DFT results

compound, space group, case, method, remark, result
Y2ScZn (110), "P4mm, tetragonal", slab thickness = 4.8 Å, PET-OMAD-S (machine-learned potential), -, E_surf 0.90 J/m2
Ca6O5F, "C2/m, monoclinic", "Cl substituting for O (Cl(O)) (site 3 of 3), 1 out of 15", HSE, "doubtful: the run may have ended in a false, metastable or unconverged electronic or spin state", "near-Fermi-level density of states (DOS, window half-width ≈ 0.4 eV) 0.204 states/eV per atom"
Ba2CoB2O6, C2/m, "(100) surface, 12.5 Å film", TASK, not the ground state, magnetization M 0.27 μ_B/atom
Be13AsTe12, "P1, triclinic", close dopant pair, HSE06+D3(BJ), -, calculated largest eigenvalue gap in the neighborhood of the Fermi level 2.188 eV; calculated E_LUMO − E_HOMO 0.000 eV
ordered CdS0.2Te0.8 (11-20), "R3m, rhombohedral", slab thickness = 9.0 Å, GGA-PBEsol, -, conduction band minimum below the vacuum level 4.00 eV
Ba2Mg3In4Al, "C222, orthorhombic", "Zn substituting for Mg (Zn(Mg)) (4-fold site), 1 out of 9", vdW-DF-C09, doubtful: it includes the strain energy of another functional's geometry, substitution energy 0.30 eV
ThFe2Ge2, "I4/mmm, tetragonal", -, AM05, -, "near-Fermi-level density of states (DOS, window half-width ≈ 0.4 eV) 0.801 states/eV per atom"
Zr2VTe6, "C2/m, monoclinic", -, rVV10, -, "near-Fermi-level density of states (DOS, window half-width ≈ 0.4 eV) 0.559 states/eV per atom; near-EF spin polarization 50.91 %; maximum spin magnetic moment on a single atom 1.641 μ_B"